compound; space group; case; functional; remark; result
gas-phase reaction Si(CH3)3(N(CH3)2) + B(OH)(OSiH3)2 → Si(CH3)3(OB(OSiH3)2) + HN(CH3)2; -; "second reactant: a molecular model of boron's hydroxyl; surface modeled: silica"; ωB97M-V//ωB97X-D3(BJ); -; "Eckart tunnelling correction κ for the highest-energy TS at 100 °C 1; Eckart tunnelling correction κ for the highest-energy TS at 200 °C 1; Eckart tunnelling correction κ for the highest-energy TS at 300 °C 1; Eckart tunnelling correction κ for the highest-energy TS at 400 °C 1"
monoclinic hafnium oxide; P21/c, no. 14; Ni atom occupying a Hf lattice site (Ni(Hf)), μ_tot(q = -2) = 2 μB, μ_tot(q = -3) = 1 μB; r2SCAN meta-GGA; such energies were too low in their lab check; vertical optical ionization energy, electron to the conduction band, initial charge state -3 1.73 eV
dissociative attachment process e + RuH(CO) → H + Ru(CO)⁻ in the gas phase; -; -; PBE0-D3(BJ)//ωB97X-D3(BJ); not checked against measurements; thermochemical threshold at 0 K 1.68 eV
CH3N(C)CHCHN(CH2)CH2 adsorbed on Ni-terminated δ-Ni2Si(100) (axes b < a < c); -; -; rev-vdW-DF2; -; "adsorbate net charge from Bader charge analysis -0.76 e; adsorption-induced work function change at a coverage of one adsorbate per 1.05 nm² -1.18 eV; upper end of the adsorbate's harmonic vibrational spectrum 3062 cm-1"
Ge substituting for one Si atom in the outermost atomic layer of Si-terminated IrSi(011); -; indices refer to a cell with b < a < c; RPBE on rescaled rev-vdW-DF2 geometries; the same calculation in rev-vdW-DF2 missed its lab check on pure metals; "substitution energy E_sub (Ge on the Si site, elemental solid reference states) 0.32 eV; impurity segregation energy, E(this site) − E(same site type 4.5 Å deep) -0.52 eV"
amorphous InGaZnO4 of low density (5.24 g/cm³); -; "O atom (neighbours Zn at 1.91 Å (which has 3 O), In at 2.06 Å (4 O), In at 2.29 Å (6 O); 1.98 Å from the defect) with the most spin in its sphere at an O vacancy holding one H (charge 0; as H on metal; the missing O was bonded to 1 In and 2 Zn; nearest metals Zn at 1.8 Å, In at 1.9 Å, Zn at 2.1 Å, Zn at 2.5 Å and Zn at 3.2 Å)"; HSE06 on r²SCAN geometries; "not checked against measurements; a learned potential made the glass; this form is never the stable one in HSE06"; "oxygen-17 isotropic hyperfine coupling (HFC) -69.0 MHz; oxygen-17 principal hyperfine parameter A of smallest magnitude -44.0 MHz; ¹⁷O hyperfine tensor eigenvalue of second-largest magnitude -45.0 MHz; ¹⁷O HFC tensor principal value of greatest magnitude -119 MHz"
first transition state in the aqueous cleavage of the Si-Si bond of SiF-Si under the dimer of a nine-atom cage cut from Si(100) and capped with H (a cluster model of silicon) by HF; -; "3 further explicit waters, etchant at 1 mol/L, associative path; at this point: Si-F forms and H transfer"; B3LYP-D4/C-PCM; -; "Si–Si(leaving group) distance 2.351 Å; modulus of the imaginary frequency ωi 131 cm-1; Si···F distance for the bond being formed 2.125 Å; angle of the bond being formed to the leaving-group bond 83 deg"
gaseous pyrazole; -; -; binary-encounter-Bethe (BEB) theory on Hartree-Fock orbitals with an ωB97M-V threshold; not checked against measurements; "10 eV total electron ionisation (EI) cross-section 0.0833 Å²; 12 eV total electron ionisation (EI) cross-section 0.633 Å²; 15 eV total electron ionisation (EI) cross-section 1.53 Å²; 20 eV total electron ionisation (EI) cross-section 3.31 Å²; 30 eV total electron ionisation (EI) cross-section 6.27 Å²; 50 eV total electron ionisation (EI) cross-section 9.01 Å²"
Al(N(CH3)2)3(ad) + ScCl3(ad) → Al(N(CH3)2)3Cl(ad) + ScCl2(ad) on Al3Sc(111) (Al/Sc-terminated); -; -; harmonic transition-state theory on optB88-vdW//rev-vdW-DF2; the same calculation in rev-vdW-DF2 missed its lab check on barriers; "log₁₀(k1/s⁻¹), forward step, per site with θ = 1 for each adsorbed reactant, T = 200 °C -1.6; log₁₀(k1/s⁻¹), forward step, per site with θ = 1 for each adsorbed reactant, T = 300 °C 0.8; log₁₀(k1/s⁻¹), forward step, per site with θ = 1 for each adsorbed reactant, T = 400 °C 2.5; log10 of the backward rate constant in site⁻¹ s⁻¹ at 300 °C and unit coverages 9.2"
nitrogen diffusion along the (11-21)[1-100] symmetric tilt grain boundary in hexagonal close-packed ruthenium; -; -; r2SCAN meta-GGA; this method missed its lab check; "energy of N in the substitutional position above its ground-state configuration there 0.85 eV; energy penalty for interstitial occupancy by N relative to its most stable state there 0.00 eV"
an adlayer of atomic O on Si-terminated Mo5Si3(110); -; 1.01 nm² cell; rev-vdW-DF2; -; "Φ at 8.0 adsorbates per nm² 5.38 eV; adsorbate Bader charge, averaged over the adlayer, at 8.0 adsorbates/nm² -1.51 e; Φ at 9.9 adsorbates per nm² 5.66 eV; adsorbate Bader charge, averaged over the adlayer, at 9.9 adsorbates/nm² -1.47 e"
bulk ZnF2; P42/mnm; etch reaction ZnF2(s) + 2 NH3(g) → ZnF2(NH3)2(g); rev-vdW-DF2//r²SCAN+rVV10; only r2SCAN+rVV10 has a lab check's verdict; overall reaction energy, normalized per atom removed 0.62 eV
the reaction CCHCH2CHCCHCH2CO* → CCHCH2CHCCCH2CO* + H* on Ir(111); -; -; r²SCAN+rVV10//rev-vdW-DF2; the same calculation in rev-vdW-DF2 missed its lab check; barrier height from the adsorbed reactant to the transition state 0.69 eV
substitutional nitrogen impurity (N_O) in an amorphous oxide of Ga and Zn in the atomic ratio 1:5; -; site: O, original bonds: O–Ga 1.82 Å, O–Ga 1.84 Å, O–Zn 1.98 Å; HSE06 (relaxed in HSE06); "a learned potential made the glass; not checked against measurements, and a related check on crystals missed; the RPA puts such levels lower in energy; one site in one model"; (+/-) thermodynamic transition level below the conduction band edge 1.81 eV
amorphous In-Ga-Zn oxide (In:Ga:Zn = 1:3:6); -; "O atom (neighbours Ga at 1.90 Å (which has 3 O), Zn at 1.93 Å (4 O), Zn at 1.99 Å (4 O), Zn at 2.28 Å (5 O); 2.73 Å from the defect) at an O vacancy (charge +1; the missing O was bonded to 2 Ga and 1 Zn; nearest metals Ga at 1.8 Å, Zn at 2.2 Å, Ga at 2.3 Å, Zn at 3.1 Å and Ga at 3.1 Å)"; HSE06 on r²SCAN geometries; "not checked against measurements; a learned potential made the glass; it may ionize in a larger cell; this form is never the stable one in HSE06"; "oxygen-17 isotropic hyperfine coupling (HFC) -81.0 MHz; oxygen-17 principal hyperfine parameter A of smallest magnitude -69.0 MHz; ¹⁷O hyperfine tensor eigenvalue of second-largest magnitude -70.0 MHz; ¹⁷O HFC tensor principal value of greatest magnitude -103 MHz"
the aqueous cleavage of the Al-O bond of Al(OH)F(H2O)-OAl(OH)2(H2O) (a cluster model of Al2O3) by H3PO4; -; 3 further explicit waters, etchant at 1 mol/L, a path on which the metal first binds the new group; LC-ωPBE-D3(BJ)/SMD//B3LYP-D4; "this method missed its lab check; the metal has fewer neighbors than in many solids, so may react far more easily than its film; the metal may hold too few waters; ωB97M-V's barriers on metals are below measured ones; forms with a further bridge, which can be much lower, were left out"; "ΔG‡(25 °C, largest rise from reactants or any earlier minimum) 45.0 kJ mol⁻¹; log10(k_Eyring/s⁻¹) per bond at 25 °C with 1 mol/L etchant 4.9"
rhombohedral barium titanate; -; Ga atom occupying a Ti lattice site (Ga(Ti)); r2SCAN meta-GGA; -; "distance between Ga and its nearest neighbor O in the +1 charge state 1.86 Å; off-centre displacement of the Ga atom at charge +1 0.23 Å; distance between Ga and its nearest neighbor O in the 0 charge state 1.99 Å; off-centre displacement of the Ga atom at charge 0 0.16 Å"
α-cristobalite SiO2(101) with 4.9 single silanols per nm²; -; "C atom (in C6H17N2OZr; bonded to 3 H and N; C-N 1.45 Å) of the adsorbed product of the step O-Zr(NEtMe)3* + H2O → O-Zr(NEtMe)2(OH)* + HNEtMe (earlier: Zr(NEtMe)4 binds at O-H and loses NEtMe as HNEtMe), coverage 0.61 per nm²"; r²SCAN ΔSCF on r²SCAN+rVV10 geometries; "not checked against measurements; the product may have lower forms"; "ΔBE(C 1s) vs. C bonded to 3 H and N in Zr(NEtMe)4(g) 0.41 eV; initial-state part of the C 1s shift (relative to C bonded to 3 H and N in gaseous Zr(NEtMe)4) 0.73 eV; final-state (screening) part of the C 1s shift (relative to C bonded to 3 H and N in gaseous Zr(NEtMe)4) -0.32 eV"
polar o-HfO2 co-doped on the cation sublattice with Y (6.25%) and Nb (6.25%); -; (001) film, +2% biaxial strain, Hf28Y2Nb2O64 SQS cell, single domain, axis 1 = long axis, axis 3 ∥ P (fluorite reference); DFT-LDA; not checked against measurements; "e33 -2.11 C m⁻²; e31 -2.43 C m⁻²; e32 -1.69 C m⁻²; e15 -0.46 C m⁻²; e24 0.58 C m⁻²"
SiH2(NHtBu)2 adsorbed on bare NiSi(010), in the setting Pnma, whose b is the shortest axis; -; coverage 0.44 per nm², intact; rev-vdW-DF2; "not checked against measurements; the thin slab distorts; the surface is metastable, as it has a lower form"; adsorption energy E_ads (negative = exothermic) -2.09 eV
copper (Cu); Fm-3m, no. 225; free-standing (110) slab, 0.76 nm thick,, thickness: 6 atomic layers, top-side adsorbate: ordered H at 5.5 atoms/nm², temperature: 300 K, transport direction: [1-10]; PBEsol on rescaled r²SCAN geometries; not checked against measurements; "ballistic conductance per unit width at E − EF = -0.2 eV 8.07 G₀/nm; ballistic conductance per unit width at E − EF = -0.1 eV 7.54 G₀/nm; ballistic conductance per unit width at E − EF = +0.1 eV 7.38 G₀/nm; ballistic conductance per unit width at E − EF = +0.2 eV 7.33 G₀/nm"
cubic yttrium oxide; Ia-3, no. 206; interstitial K (K(i)); HSE06 hybrid DFT; -; distance between K and its nearest neighbor O in the 0 charge state 2.43 Å
gas-phase reaction Al(CH3)3 + SiH(OSiH3)3 → AlH(CH3)2 + Si(CH3)(OSiH3)3; -; "second reactant: a molecular model of a hydride; surface modeled: silica"; ωB97M-V//ωB97X-D3(BJ); -; "Eckart tunnelling correction κ for the highest-energy TS at 100 °C 1; Eckart tunnelling correction κ for the highest-energy TS at 200 °C 1; Eckart tunnelling correction κ for the highest-energy TS at 300 °C 1; Eckart tunnelling correction κ for the highest-energy TS at 400 °C 1"
WF6 precursor or reactant on a fluorinated α-Al2O3(0001) surface with 15.3 bridging fluorine atoms per nm²; -; 0.73 intact molecules per nm²; RPA+rSE@PBEsol//r²SCAN+rVV10; not checked against measurements; adsorption energy E_ads (negative = exothermic) -0.24 eV